Computed values

formula, system, theory, remark, "E_seg^FS (substitutional site in bulk Ru → as-cleaved surface site, negative = bound) [eV]"
P at the (10-11)[1-210] symmetric tilt grain boundary of hcp Ru, 1 solute atom per 0.66 nm², r²SCAN, not checked against measurements, -2.39